compound & symmetry & case & functional & average volume per atom [Å³/atom] \\
\hline
Th$_{2}$N$_{2}$Se & P$\bar{3}$m1 & - & DFT (PBEsol) & 19.7 \\
SnCu$_{4}$As$_{10}$ & R3m & - & DFT (r2SCAN) & 22.2 \\
WC-type RuB & - & (10$\bar{1}$0) in-plane biaxial strain of -2% & SCAN & 9.7 \\
Ga$_{2}$Zn$_{2}$Y & I4/mmm & pressure: 3 GPa & DFT (PBEsol) & 17.0 \\